Simulation summary

stannite CFTS, +4.5% uniaxial strain along [110], other dimensions held
functional: RPBE
density of states within about 0.2 eV of the Fermi energy: 0.302 states/eV per atom
spin polarisation of the electronic states near the Fermi level: -61.07 %
maximum spin magnetic moment on a single atom: 3.225 μB

tetragonal Bi₂O₂Se (bismuth oxyselenide) (space group I4/mmm)
functional: CHGNet 0.3.0 (machine-learned potential)
lowest optical-branch frequency at the BZ center (negative for an imaginary mode): -38.00 1/cm